First-principles data

r2SCAN meta-GGA predicts that NiAgCu2 intermetallic in P4/mmm, No. 123 (remark: without LO-TO splitting) has a highest optical phonon frequency at Γ of 240 cm-1.
Stillinger-Weber (force field) gives Cd2HgS2Se in I-4m2 a bulk modulus of 61 GPa.
DFT (PBE) gives NbMo2 intermetallic in I4/mmm, No. 139 a volume of 17 A^3/atom.
DFT (PBEsol) gives Pt7Li in Fm-3m (on the lattice of Pt7Cu) an average distance an electron travels between collisions at 300 K of 6.569 nm.
DFT-LDA predicts that vanadium (V) in Im-3m, No. 229 has a density of states N(E) averaged over approximately E_F ± 0.2 eV of 1.696 states/eV per atom and a mean Fermi speed of 4.208 10⁵ m/s.
HSE06@PBE gives 2H-SiC in P63mc (+3% biaxial strain in the (10-10) plane) a calculated smallest valence-to-conduction band gap at the same k-point of 4.936 eV. In the lab, unstrained SiC (cubic, F-43m) shows a smallest direct gap of 6.0 eV (300 K).
r2SCAN meta-GGA gives the tantalum niobium nitride Ta2NbN3 in P-6, No. 174 an elastic modulus C44 of 194.1 GPa, an orientationally averaged unscreened plasma frequency of 3.212 eV, a ħω_p,ab of 3.230 eV, a free-carrier plasma energy in the c direction of 3.176 eV, a mean ρ_0 × λ over crystal directions of 35.15 10⁻¹⁶ Ω m² and an ab-plane ρ × λ of 33.48 10⁻¹⁶ Ω m².
r2SCAN meta-GGA gives the rubidium lithium sulfide RbLiS in P4/nmm, No. 129 (remark: doubtful: it includes the strain energy of another functional's geometry) a formation energy from the elements of -1.4 eV/atom.
HSEsol predicts that InBPSb in P3m1, No. 156 has a calculated smallest valence-to-conduction band gap at the same k-point of 1.170 eV.
DFT (PBEsol) predicts that the sodium thallium oxide NaTlO2 in R-3m, No. 166 (at 4.5 GPa) has an average electron effective mass of 0.23 mₑ.
DFT (PBEsol) gives the rubidium silver bromide RbAgBr2 in P4/mmm, No. 123 (remark: doubtful: the cell and its end members may not have kept one structure) an E_mix (ref. RbBr and AgBr, both Fm-3m) of 179.5 meV atom⁻¹.
DFT (PBEsol) predicts that B3AlN4 in P3m1, No. 156 has a density of 3.426 g/cm³, an average distance from each atom to its closest neighbor of 1.584 angstrom, an a of 2.689 angstrom, a unit-cell edge length c of 8.932 angstrom and an average of the 4 shortest interatomic distances from the B site of 1.617 angstrom.